Calculated properties

* Sr2TcO4 [I4/mmm]: r2SCAN shifted to the HSE06 gap refractive index perpendicular to the c axis at 589 nm 2.46, refractive index along the c axis at 589 nm 2.15
* TlAlS₂O₈ [No. 164]: r2SCAN shifted to the HSE06 gap refractive index perpendicular to the c axis at 589 nm 1.64, refractive index along the c axis at 589 nm 1.65
* WNa₅O₄N [No. 36]: r2SCAN shifted to the HSE06 gap refractive index at 589 nm for light polarized along a 1.81, index of refraction along b at a wavelength of 589 nm 1.89, refractive index along the c axis at 589 nm 1.81
* C₁₀H₈Br₂N₂Zn [No. 2]: r2SCAN+rVV10 shifted to the HSE06 gap real part of the refractive index at 589 nm with the electric field 32° off the a axis 1.66, refractive index at 589 nm for light polarized at 21° to b 1.96, refractive index (589 nm, 50° from c) 2.11
* FeRb₂Se₂ [No. 72]: r2SCAN+rVV10 shifted to the HSE06 gap refractive index at 589 nm for light polarized along a 2.01, index of refraction along b at a wavelength of 589 nm 2.01, refractive index along the c axis at 589 nm 2.61
* Pt₃Mg₂O₈ [No. 166]: r2SCAN shifted to the HSE06 gap refractive index perpendicular to the c axis at 589 nm 2.41, refractive index along the c axis at 589 nm 2.28
* K₂Sb₄S₇ [No. 15]: r2SCAN+rVV10 shifted to the HSE06 gap real part of the refractive index at 589 nm with the electric field 23° off the a axis 2.70, index of refraction along b at a wavelength of 589 nm 2.92, refractive index (589 nm, 18° from c) 3.19
* LiSr2OsN4 [P21/m]: r2SCAN shifted to the HSE06 gap refractive index n for 589 nm light polarised nearly normal to the b–c plane 1.74, index of refraction along b at a wavelength of 589 nm 1.71, refractive index (589 nm, 9° from c) 2.25
* SnTl₂As₂Se₆ [No. 147]: r2SCAN+rVV10 shifted to the HSE06 gap refractive index perpendicular to the c axis at 589 nm 3.52, refractive index along the c axis at 589 nm 2.80
* ErTl₂RbBr₆ [No. 146]: r2SCAN+rVV10 shifted to the HSE06 gap refractive index perpendicular to the c axis at 589 nm 1.95, refractive index along the c axis at 589 nm 1.91
* Na8OI3Br3 [R-3m]: r2SCAN+rVV10 shifted to the HSE06 gap refractive index perpendicular to the c axis at 589 nm 1.71, refractive index along the c axis at 589 nm 1.72
* CH₂ClHgN₅ [No. 14]: r2SCAN+rVV10 shifted to the HSE06 gap index of refraction along b at a wavelength of 589 nm 1.81, refractive index (589 nm, 4° from c) 1.99, refractive index n for 589 nm light polarised nearly normal to the b–c plane 2.04